Simulation summary

- triclinic CuC₃N₃H₄Cl in P1̄, triclinic: r2SCAN+rVV10 nearest-neighbour bond length d(C–H) 1.08 angstrom, nearest-neighbour bond length d(C–N) 1.31 angstrom, nearest-neighbour bond length d(Cu–N) 1.96 angstrom, nearest-neighbour bond length d(Cu–Cl) 2.36 angstrom
- Cs2AgBi in Cmcm: r2SCAN+rVV10 nearest-neighbour bond length d(Ag–Bi) 2.76 angstrom, nearest-neighbour bond length d(Cs–Ag) 3.89 angstrom
- tetragonal PrSeF in P4/nmm, tetragonal: r²SCAN nearest-neighbour bond length d(Pr–F) 2.57 angstrom, nearest-neighbour bond length d(Pr–Se) 3.05 angstrom
- La2CoIr3Si4 in P-4m2: r²SCAN nearest-neighbour bond length d(Co–Si) 2.41 angstrom, nearest-neighbour bond length d(Ir–Si) 2.41 angstrom, nearest-neighbour bond length d(La–Ir) 3.22 angstrom